Computed values

Formula, Symmetry, Functional, States at the Fermi level per eV per atom of its element (Hf 5d), States at the Fermi level per eV per atom of its element (Zr 4d), States at the Fermi level per eV per atom of its element (Co 3d)
orthorhombic Hf5ZrCo6, "Immm, #71", r2SCAN, 0.48, 0.60, 0.15